Calculated properties

[r2SCAN meta-GGA] NbN (Fm-3m), in biaxial tension in (110), equal strains in the plane, free along its normal (remark: in r2SCAN the structure is unstable, or nearly so, even before it's strained): volume strain ε_V at 0.8% in-plane biaxial strain = 0.8 %, volume strain ε_V at 2% in-plane biaxial strain = 2.2 %, volume strain ε_V at 4% in-plane biaxial strain = 4.5 %, volume strain ε_V at 6% in-plane biaxial strain = 6.6 %, volume strain ε_V at 7% in-plane biaxial strain = 7.5 %, volume strain ε_V at 7.5% in-plane biaxial strain = 7.8 %
[optB86b-vdW on r2SCAN geometries] titanium (P6_3/mmc), Pd_i migration (remark: not checked against measurements; a lower path may be missing): transition-state solution energy of Pd, highest saddle, vs. elemental bulk Pd = 1.56 eV
[binary-encounter-Bethe (BEB) theory on G0W0 levels//ωB97X-D3(BJ)] gaseous Al(CF3), name: (trifluoromethyl)aluminium (remark: not checked against measurements): total EI cross section (10 eV) = 0.150 Å², total EI cross section (12 eV) = 0.514 Å², total EI cross section (15 eV) = 1.11 Å², total EI cross section (20 eV) = 2.51 Å², total EI cross section (30 eV) = 4.97 Å², total EI cross section (50 eV) = 7.27 Å²
[PBE0-D3(BJ)//ωB97X-D3(BJ)] the gas-phase dissociative ionization e⁻ + BMe(NMe2)2 → BMe(NMe2) + NMe2⁺ (rearranged) + 2 e⁻ (remark: not checked against measurements): thermochemical onset at 0 K = 10.33 eV
[r2SCAN+rVV10//rev-vdW-DF2] the reaction SiF3CH3* → CH3* + SiF3* on Co/Si-terminated CoSi2(110) (remark: not checked against measurements): reaction energy with each species adsorbed separately = -0.40 eV
[HSE06 on r2SCAN geometries] amorphous form of Ga2O3, O atom (bonded to 3 Ga at 1.85 to 1.95 Å) (the highest in coupling of 3 such), quenched structure 6, no defects (remark: such values missed their lab check; a learned potential made the glass): ¹⁷O quadrupolar coupling constant C_Q = 6.59 MHz
[rev-vdW-DF2] bare α-Al2O3(1-102), ordered monolayer of the thiol C10H5F17S (R-SH → RS* + H*, R = 1H,1H,2H,2H-perfluorodecyl, H* on a surface anion) (remark: this kind of calculation missed its lab check): surface coverage that minimizes the energy per molecule (out of 2.05, 2.74 and 3.08) = 2.05 molecules/nm²
[r2SCAN meta-GGA] wurtzite gallium(III) nitride (P6_3mc), complex formed by Be on the Ga site and Be on the Ga site, charge -1, Cs symmetry, local vibrational mode: the 6th highest of 9, in a phonon gap (remark: its lab check passed, but had no case like this): harmonic wavenumber = 459 cm-1
[PBEsol on r2SCAN+rVV10 geometries] a free-standing (100) film of 6 cation layers cut from polar orthorhombic (Pca21) ZrO2, polar axis c, 1×2 cell, bare, doped with 1 Ta for Zr and 1 N for O per 51 Å² cell, dopants in the middle layers (remark: not checked against measurements; the doped film is only metastable): Ta incorporation energy (source: monoclinic TaON, sink: monoclinic ZrO2) = 0.571 eV per Ta, absolute value of the change in the vacuum potential jump on dopant incorporation = 0.03 eV
[LAK on r2SCAN geometries] amorphous mixed oxide of indium, gallium and zinc in the atomic proportions 2:1:2, O atom (bonded to 1 In and 3 Zn; 2.79 Å from the defect) at an O vacancy with one H 2.2 Å away (charge -1; as H on metal; the missing O was bonded to 1 In and 3 Zn; the metals nearest to the vacant site are Zn at 1.5 Å, In at 1.9 Å, Zn at 2.4 Å, Zn at 2.5 Å and Zn at 3.7 Å) (remark: such values missed their lab check; a learned potential made the glass; metals trap two of the electrons, and in HSE06 such forms are almost never as stable as charge +1): ¹⁷O quadrupolar coupling constant C_Q = 4.25 MHz
[r2SCAN meta-GGA] zinc-blende AlP (F-43m), Pb on Al's site: lead Bader net charge at a total defect charge of +1 = 0.75 e
[r2SCAN meta-GGA] 2H-tungsten diselenide, complex formed by O on the Se site and a W vacancy, 2H polytype, at the measured lattice, charge -2, C1 but nearly Cs symmetry (remark: the ground state's spin is unsure): average O–W bond length (2 bonds of the defect O, 72-site supercell, single k-point) = 1.953 angstrom, total magnetic moment (spin contribution) = 0 Bohr magnetons
[HSE06 hybrid DFT] an O vacancy near the interface of HfO2 on GaN(0001), 0.8 Å into the amorphous HfO2 from interface 1, the Ga face, (0001), of GaN against HfO2, at a site bonded to 1 Ga + 2 Hf (remark: one site in one model; one charge is only metastable; includes a wider rearrangement of the stack; not converged with the cell's size; this method missed its lab check): defect level (0/-2) above E_V of a-HfO2 = 5.32 eV, conduction band minimum of amorphous HfO2 minus the (0/-2) charge transition level = 0.23 eV
[HISS] interstitial H near the interface of orthorhombic HfO2(100) on amorphous SiO2, 4.0 Å into the orthorhombic HfO2 from interface 2, bonded to 1 O at charge +1, bonded to 3 Hf at charge -1 (remark: one site in one model; shallow levels aren't counted): favoured charge state with the Fermi level at the valence band edge of orthorhombic HfO2 = 1 e, lowest-energy charge state with the Fermi level at the conduction-band minimum of orthorhombic HfO2 = -1 e
[optB88-vdW//rev-vdW-DF2] loss of one O atom from adsorbed N2O to the Ru(0001) surface, leaving N2* and O*, at a CH2CHCH2 precoverage of 2.9 per nm², cell cross-section 1.02 nm^2 (remark: the same calculation in rev-vdW-DF2 missed its lab check on clean surfaces' barriers): transition-state energy relative to the adsorbed reactant = 0.11 eV, reverse E_a relative to isolated adsorbed products = 2.88 eV, E_TS − E(gas-phase reactant) = -1.41 eV
[r2SCAN+rVV10] (001)-oriented ferroelectric PbTiO3 film (P4mm) sandwiched between short-circuited ruthenium-terminated RuAl(001) electrodes, 16 cation planes thick, ending in TiO2 below and PbO above, CsCl-type RuAl strained to fit the film, abrupt single-domain model, polarized away from the top interface, planes counted from the interface that the polarization points away from (remark: not checked against measurements; the electrode is strained by up to 8.0%): avg. cation Bader charge, cation plane no. 1 = 1.32 e, avg. cation Bader charge, cation plane no. 2 = 2.28 e, avg. cation Bader charge, cation plane no. 3 = 1.43 e, avg. cation Bader charge, cation plane no. 4 = 2.29 e, avg. cation Bader charge, cation plane no. 5 = 1.43 e, avg. cation Bader charge, cation plane no. 6 = 2.29 e
[r2SCAN+rVV10] SiO2(101) (α-cristobalite, 4.9 single silanols/nm²), band of the bend of OH bonded to Si (mixed with the motion of the slab's own bonds; Si-O stretch of OH bonded to Si; the lower in wavenumber of 2 such; 2 modes per cell) at the reacting site before the step O-HfCl3* + MeNH2 → O-HfCl2(NHMe)* + HCl (earlier: HfCl4 binds at O-H and loses Cl as HCl), supercell cross-section 1.6 nm² (remark: such values missed their lab check in r2SCAN+rVV10; less sure, as it couples to atoms that were held): ω_harm (intensity-weighted mean) = 863 cm-1
[HSE06 hybrid DFT] monoclinic hafnia (P2_1/c), complex formed by Si on the Hf site and Ti on the Hf site, charge -1, spin 1/2, about C1 symmetry, nucleus: O with 1 Ti at 2.07 Å and 3 Hf at 2.17 to 2.26 Å, 2.07 Å from the atom with the most spin (remark: the sign means little, as η is near 1): oxygen-17 quadrupole coupling constant (QCC) = 0.75 MHz, EFG asymmetry parameter η = 0.99
[HSE06 hybrid DFT] monoclinic ZrO2 (P21/c), C on O's site next to Ca on Zr's site, charge -1, spin 1/2, on the O site with 3 Zr at a mean 2.09 Å, about C1 symmetry, nucleus: O with 4 Zr at 2.12 to 2.27 Å, 2.7 Å from the atom with the most spin: principal component of A(¹⁷O) with the smallest absolute value = -4.28 MHz, principal component of A(¹⁷O) with the second-largest magnitude = -4.46 MHz, principal component of A(¹⁷O) with the largest absolute value = -10.4 MHz, core correction A_1c to the ¹⁷O Fermi-contact hyperfine coupling = 1.35 MHz
[r2SCAN meta-GGA] the Σ99 (771)[1-10] symmetric tilt grain boundary in fcc Cu, pulled along its normal at 0 K with the lateral lattice held, 66-site bicrystal 2.5 Å across at its narrowest with boundaries 12 Å apart, 450 eV cutoff, strain counted from the clean bicrystal's length, tension positive (remark: a lower structure of the boundary exists; a rearranged structure's, as it has already given way in part): σ_nn(ε = 9%) = 9.1 GPa, σ_nn(ε = 12%) = 13.3 GPa, σ_nn(ε = 15%) = 17.0 GPa, σ_nn(ε = 18%) = 19.8 GPa, σ_nn(ε = 19.5%) = 20.9 GPa, σ_nn(ε = 20.25%) = 21.3 GPa
[r2SCAN+rVV10] (100) surface of Si0.5Ge0.5 in the 2×1 reconstruction with one H at each end of every dimer, etch step (*Si)SiH3 + *Ge-H → *Si-*Ge + SiH4(g) (SiH4 leaving, with a neighbour's H; once the site has reacted with 2 H2), Si center with initial d(Si–H) = 1.48, 1.49, 1.49 Å and d(Si–Si) = 2.35 Å, breaking the 2.35 Å bond, cell area 1.22 nm² (remark: one random arrangement of the alloy): ZPE correction to the activation barrier = -0.10 eV
[r2SCAN meta-GGA] cubic gallium(III) arsenide, Rh in an interstitial position, net magnetization 2 μB (q = +1), 1 μB (q = 0) (remark: such values missed their lab check): luminescence band width at 0 K for capture of an electron by the defect with charge +1 = 0.07 eV, free-to-bound emission linewidth at 0 K (hole capture in charge state 0) = 0.12 eV
[r2SCAN+rVV10] single Cu atom adsorbed on Ag(111) at a biaxial strain of −1.5%: nearest-neighbor Ag distance at the saddle point of the minimum-barrier hop = 2.46 angstrom, height h at the TS of the most favorable hop, above the top atom of the clean surface = 1.85 angstrom, Bader charge at the transition state of the lowest-barrier hop = 0.06 e, absolute Hirshfeld spin moment of the adatom at the saddle point of the easiest hop = 0.00 Bohr magnetons
[optB88-vdW//rev-vdW-DF2] H2O2(ads) → OOH(ads) + H(ads) on Me-amd-precovered (2.5 nm⁻²) Rh(111), 1.57 nm² cell, Me-amd: N,N'-dimethylacetamidinate (remark: the same calculation in rev-vdW-DF2 missed its lab check on clean surfaces' barriers; a reactant or product has no intact minimum; the clean surface's value is doubtful; the clean surface's cell may differ in width): transition-state energy relative to that on the clean surface, both referenced to the gas phase = -0.23 eV
[ωB97M-V/SMD//B3LYP-D4 with no outer waters and a literature proton hydration energy] aqueous half-reaction [VOF(OH)2] + H2O + e⁻ ⇌ [VOF(OH)2(H2O)]⁻ (remark: this method missed its lab check; the method's mean absolute error on like measurements is 0.49 V): standard reduction potential vs. SHE = 0.56 V
[DFT (PBEsol)] β-Si3N4(10-10) with 4.5 NH2 and 4.5 NH per nm², band of the rock of CH3 bonded to N (mixed with the antisymmetric N-C stretch of CH3 bonded to N; the 3rd highest in wavenumber of 3 such; 6 modes per cell) at the reacting site after the step N-H* + Hf(NMe2)4 → N-Hf(NMe2)3* + HNMe2, 1.3 nm² cell (remark: not checked against measurements; the product may have lower forms): infrared intensity per cell for polarization perpendicular to the surface = 2.1 km/mol
[r2SCAN-D4/SMD//B3LYP-D4 with no outer waters] ligand exchange reaction [Mn(C3H4N2)(H2O)5]²⁺ + C3H4N2 → [Mn(C3H4N2)2(H2O)4]²⁺ + H2O in water, ligand, in any protonation state: imidazole (remark: the same calculation in ωB97M-V/SMD missed its lab check; the method's mean absolute error on like measurements is 10.1 log units): log10 of the association constant at 25 °C = 1.9
[rev-vdW-DF2] reaction Al(CH3CH(CH2)CH3)3* → Al(CH3CH(CH2)CH3)2* + CH3CH(CH2)CH3* on Al/Sc-terminated Al3Sc(111) precovered with 2.5 CH3CH(CH2)CH3 per nm², cell cross-section 2.03 nm^2 (remark: this method missed its lab check on clean surfaces' barriers): transition-state energy relative to the adsorbed reactant = 0.32 eV, transition-state energy relative to that on the clean surface, both referenced to the gas phase = 0.43 eV
[r2SCAN meta-GGA] amorphous GaZnO_x (Ga/Zn = 2/1), Ga atom (bonded to 5 O at 1.87 to 2.03 Å), quenched structure 8, no defects (remark: such values missed their lab check; a learned potential made the glass): ⁷¹Ga quadrupolar coupling constant C_Q = -9.7 MHz, EFG asymmetry parameter η = 0.66
[ωB97M-V//ωB97X-D3(BJ)] the reactant complex of the gas-phase protolysis BCl3 + CH3SH → BCl2SCH3 + HCl, singlet (remark: not checked against measurements): ΔH_298 with respect to the isolated reactants = -32.7 kJ/mol
[r2SCAN meta-GGA] amorphous mixed oxide of indium, gallium and zinc in the atomic proportions 3:1:1, O atom (bonded to 3 In and 1 Zn; 3.24 Å from the defect) at interstitial H (charge -1; as a hydroxyl; nearest metals Zn at 2.5 Å, Ga at 2.7 Å, In at 2.7 Å, Zn at 2.7 Å and In at 2.9 Å) (remark: not checked against measurements; a learned potential made the glass; it may ionize in a larger cell; metals trap two of the electrons, and in HSE06 such forms are almost never as stable as charge +1; without the cell's charged background, about 0.2 eV higher per unit of positive charge; with the core hole its sign may differ): initial-state chemical shift of the O 1s binding energy from its mean in the defect-free film = -0.35 eV, initial-state O 1s core-level shift (CLS) from the same atom's binding energy in the pristine structure = -0.24 eV
[r2SCAN meta-GGA] a Si vacancy with added 4 H near the interface of Si3N4 on Si(001), 3.8 Å into the Si from interface 1 (remark: one site in one model; this method missed its lab check): relaxed Si-H bond length, charge 0 = 1.487 angstrom, harmonic ν(Si-H) at charge state 0 = 2186 cm-1, anharmonic ν̃(Si–H) stretch, charge state 0 = 2112 cm-1, harmonic ν̃(Si–D) for defect charge 0 = 1573 cm-1, anharmonic stretch wavenumber of the Si-D bond, charge 0 = 1535 cm-1